Simulation summary

## CoAl2 in P-3m1, (10-10) surface, 9.5 Å film
PBE results
work function φ: 4.19 eV

## thortveitite-type Y2Si2O7 (110) surface, 5.4 Å thick layer
PBE results
E_surf: 1.01 J/m²

## CrVCl6, freestanding sheet
WC results
maximum site-projected spin moment: 2.650 Bohr magnetons

## NbTiGe4 in C2, Mg substituting for Ti (Mg_Ti), 1/5 substitution
r2SCAN results
average DOS within approximately ±0.4 eV of the Fermi level: 0.434 states/eV per atom

## L12 Pd3Au in Pm-3m
EAM (force field) results
Voigt–Reuss–Hill shear modulus: 41.52 GPa
Young's modulus E in the Hill approximation: 115.8 GPa
enthalpy of mixing ΔH_mix with respect to pure Fm-3m palladium and Fm-3m gold: -29.40 meV per atom
Hill-averaged Poisson ratio: 0.394
longitudinal acoustic velocity (polycrystalline average): 4.114 km s⁻¹
v_t (polycrystal): 1.720 km s⁻¹

## Pd4SiGe3 in Pm
PBE results
remark: doubtful: it includes the strain energy of another functional's geometry
mixing enthalpy with respect to Pnma PdSi and Pnma PdGe: 4.671 meV per atom

## Fe2AsCl in P4mm
rev-vdW-DF2 results
unit-cell parameter a: 3.439 Å
unit-cell parameter c: 6.002 Å

## AuSbTe2 in R3m
RPBE results
average DOS within approximately ±0.2 eV of the Fermi level: 0.602 states/eV per atom
average Fermi velocity: 7.889 10⁵ m/s

## InMg (110) surface in P4/mmm, 11.6 Å thick layer
PBE results
work function φ: 3.93 eV

## TiZrSr2O6 in Fm-3m
SevenNet-0 (machine-learned potential) results
remark: doubtful: the cell and its end members may not have kept one structure
mixing enthalpy with respect to Pm-3m SrTiO3 and Pm-3m SrZrO3: 1.030 meV per atom

## Bi4TeS5, freestanding sheet
PBE+D3(BJ) results
m_h* (harmonic average over directions): 1.004 m_e

## NbYO4 (100) surface in P2_1, 15.3 Å thick layer
PBE results
remark: doubtful: it includes the strain energy of another functional's geometry
E_surf: 0.92 J/m²

## C49 HfSi2 in Cmcm, (001) surface, 9.1 Å film
vdW-DF results
work function φ: 4.16 eV
observed: HfSi2 (Cmcm): work function = 4.51 eV (298 K)

## MoSeTe in P-3m1, neutral interstitial Te (Te_i), 24 atoms/cell
rev-vdW-DF2 results
maximum atomic displacement in the host lattice: 2.522 Å

## chalcopyrite GaAgS2 (110) surface, 5.9 Å thick layer
PBE results
VBM depth below vacuum: 5.91 eV

## BiSbTe3, freestanding sheet
PBE results
electron affinity (EA): 4.26 eV